{"compound": "tantalum hemicarbide", "space_group": "P-3m1, No. 164", "system": "Pt_i", "method": "r²SCAN", "Bader charge on Pt [e]": -1.97, "μ(Pt) [Bohr magnetons]": 0, "relaxation volume ΔV_rel [Å³]": 21.4, "minimum Pt-Ta distance [Å]": 2.34}
{"compound": "bare Pt(111)", "system": "surface Pt atom (bonded to 9 Pt, and to Ti of the adsorbate; 0.2 Å above the adsorbate-free surface's top heavy atom) beside the adsorbed product of the step Ti(NMe2)4 → Ti(NMe2)3* + NMe2*, coverage 0.94 per nm²", "method": "r2SCAN on r2SCAN+rVV10 geometries", "remark": "the program warned about the relaxation's electronic state; the product may have lower forms", "ground-state QTAIM charge of Pt [e]": -0.33, "final-state Bader charge of Pt, including the core-hole charge [e]": -0.23}